Calculated properties

optB88-vdW predicts that vanadium on the W site in orthorhombic ordered W$_{0.5}$Mo$_{0.5}$N (Pmm2) (1 in 8) has a density of electronic states g(E) within roughly 0.4 eV on either side of the Fermi level of 0.549 states/eV per atom.

r2SCAN+D3(BJ) gives the (001) surface of α-cristobalite SiO2 (P41212) (5.2 Å film) an IP of 8.25 eV. Experimentally, SiO2 (amorphous) has an ionisation energy of 9.4 eV.

r2SCAN gives the (11-20) surface of HfSiC2 (P3m1) (10.1 Å film) an IP of 3.84 eV.

HSE03 gives the (11$\bar{2}$0) surface of rhombohedral ordered Mg$_{0.25}$Zn$_{0.75}$O (R$\bar{3}$m) (4.6 Å film) (remark: doubtful: the step to a band edge, which was taken from another method's bands, may not hold here) an E$_{vac}$ − E$_{CBM}$ of 4.55 eV.

PBE gives Mg4ZnS5 (C2/m) a calculated largest energy gap near the Fermi level of 1.867 eV and a calculated ε(lowest unoccupied) − ε(highest occupied) of 1.867 eV.

PBE+D3(BJ) gives Se on the S site (Se$_{\mathrm{S}}$) (next to 3 Hf) in trigonal ordered Hf$_{0.5}$Zr$_{0.5}$S$_{2}$ (P$\bar{3}$m1) (1 in 16) a substitution energy of 0.56 eV.

HSE06@PBE gives trigonal WSTe (P$\bar{3}$m1) a calculated E$_{g}$ of 0.66 eV.

LDA gives In3Al2GaN6 (P31m) a conduction-band effective mass of 0.14 mₑ.

SevenNet-0 (machine-learned potential) predicts that beta-iron tetraphosphide (C2/c) has a formation enthalpy of -0.41 eV per atom.

optB88-vdW predicts that a 2D sheet of α-hafnium nitride bromide (1 layer) has an E$_{vac}$ − E$_{CBM}$ of 4.14 eV.

PBEsol gives tetragonal ordered HfSn$_{0.5}$Si$_{0.5}$O$_{4}$ (I$\bar{4}$m2) (remark: doubtful) a hole effective mass (harmonic mean over directions) of 3.799 mₑ.

HSE06@PBE predicts that a neutral vacant O site (Va$_{\mathrm{O}}$) in cubic hafnium silicate (F$\bar{4}$3m) (24-atom cell) has a calculated largest energy gap near the Fermi level of 4.663 eV and a calculated ε(lowest unoccupied) − ε(highest occupied) of 4.663 eV. In experiments on undoped HfSiO4 (amorphous), the band gap is 6.0 eV.

HSE06 predicts that the (110) surface of tetragonal ordered Sc$_{0.5}$Al$_{0.5}$N (P4/mmm) (6.4 Å film) has a calculated E$_{g}$ of 2.28 eV.

PBE gives a neutral vacant Mn site (Va$_{\mathrm{Mn}}$) in tetragonal CuMnAs (24-atom cell, from the pure elements) a defect formation energy of -0.12 eV.

LDA gives neutral interstitial Sc (Sc$_{\mathrm{i}}$) in rhombohedral ScIn$_{3}$O$_{6}$ (R3) (30-atom cell) a calculated largest energy gap near the Fermi level of 0.742 eV and a calculated ε(lowest unoccupied) − ε(highest occupied) of 0.000 eV.

revPBE gives the (001) surface of monoclinic CoNiSi$_{2}$ (P2$_{1}$) (13.4 Å film) a density of electronic states g(E) within roughly 0.2 eV on either side of the Fermi level of 0.496 states/eV per atom.

PBE+D3(BJ) predicts that monoclinic GdYBr$_{6}$ (C2) has a cell length a of 7.114 Å, a length of lattice vector b of 12.29 Å, a cell parameter along the c axis of 6.789 Å, a crystal density of 4.332 g cm⁻³, an average nearest-neighbor distance of 2.799 Å and an angle between the a and c axes of the conventional cell of 110.4 deg.

PBEsol predicts that cubic ordered Al$_{0.25}$Ga$_{0.75}$Sb (P$\bar{4}$3m) has an energy relative to the composition-weighted average of GaSb and AlSb in their F$\bar{4}$3m forms of 3.161 meV atom⁻¹.

PET-MAD-S 1.6+D3(BJ) (machine-learned potential) gives cubic ordered BeTe$_{0.25}$Se$_{0.75}$ (P$\bar{4}$3m) an energy relative to the composition-weighted average of BeTe and BeSe in their F$\bar{4}$3m forms of 31.80 meV atom⁻¹.

vdW-DF-cx predicts that rhombohedral Ge$_{2}$WCrTe$_{6}$ (R3) has a magnetic moment of 0.26 μ_B/atom.

PBEsol gives a neutral vacant Sn site (Va$_{\mathrm{Sn}}$) in orthorhombic TiSnS$_{3}$Se (Ima2) (24-atom cell, from the pure elements) (remark: doubtful: it includes the strain energy of another functional's geometry) a defect formation energy of 2.59 eV.

PBE+D3(BJ) gives Cl on the Se site (Cl$_{\mathrm{Se}}$) (site 5 of 7) in trigonal ordered SnS$_{0.25}$Se$_{1.75}$ (P3m1) (1 in 21) (remark: doubtful) a net spin magnetic moment per cell of 0.263 μ_B and a highest spin magnetic moment among all atomic sites of 0.019 μ_B.

PBE predicts that monoclinic InGaAlP$_{3}$ (Cm) has a formation enthalpy of -0.42 eV per atom.

PBE gives a neutral vacant Cd site (Va$_{\mathrm{Cd}}$) in trigonal ordered Cd$_{0.5}$Zn$_{0.5}$O (P3m1) (36-atom cell, from the pure elements) a defect formation energy of 4.51 eV.